| formula | method | remark | result |
|---|---|---|---|
| a single Co adatom on Au(111) under 1.5% of biaxial tension | transition-state theory on RPBE with r2SCAN+rVV10's prefactor | not checked against measurements | rate per path of hopping in the easiest direction (25 °C) 1.5e+11 s⁻¹ |
| single Au atom adsorbed on Ru(0001) at a biaxial strain of −1.5% | transition-state theory on RPBE with r2SCAN+rVV10's prefactor | not checked against measurements | rate per path of hopping in the easiest direction (25 °C) 3.8e+10 s⁻¹ |
| a single Co adatom on Ta(110) with Ga in a quarter of its top layer | transition-state theory on r2SCAN+rVV10 | not checked against measurements; the added element's arrangement is assumed | rate per path of hopping in the easiest direction (25 °C) 0.00011 s⁻¹; rate per path of hopping in the easiest direction (100 °C) 0.25 s⁻¹; rate per path of hopping in the easiest direction (250 °C) 1800 s⁻¹; rate per path of hopping in the easiest direction (400 °C) 250000 s⁻¹ |
| single Ti atom adsorbed on Pt(111) at a biaxial strain of −3% | transition-state theory on r2SCAN+rVV10 | not checked against measurements; the program warned about an electronic state; only a scale, as the barrier is under 3 kT | rate per path of hopping in the easiest direction (400 °C) 2.6e+11 s⁻¹ |
| Ag_1 on Al(100) | transition-state theory on PBEsol with r2SCAN+rVV10's prefactor | the same calculation in r2SCAN+rVV10 missed its lab check on barriers | rate per path of hopping in the easiest direction (25 °C) 12 s⁻¹; rate per path of hopping in the easiest direction (100 °C) 2400 s⁻¹; rate per path of hopping in the easiest direction (250 °C) 970000 s⁻¹; rate per path of hopping in the easiest direction (400 °C) 2.7e+07 s⁻¹ |
| Ge_1 on Ag(100) | transition-state theory on PBEsol with r2SCAN+rVV10's prefactor | the same calculation in r2SCAN+rVV10 missed its lab check on barriers | rate per path of hopping in the easiest direction (25 °C) 0.15 s⁻¹; rate per path of hopping in the easiest direction (100 °C) 73 s⁻¹; rate per path of hopping in the easiest direction (250 °C) 82000 s⁻¹; rate per path of hopping in the easiest direction (400 °C) 4e+06 s⁻¹ |
| Pd_1 on Rh(110) | transition-state theory on PBEsol | the same calculation in r2SCAN+rVV10 missed its lab check on barriers | rate per path of hopping in the easiest direction (25 °C) 44 s⁻¹; rate per path of hopping in the easiest direction (100 °C) 6000 s⁻¹; rate per path of hopping in the easiest direction (250 °C) 1.6e+06 s⁻¹; rate per path of hopping in the easiest direction (400 °C) 3.7e+07 s⁻¹ |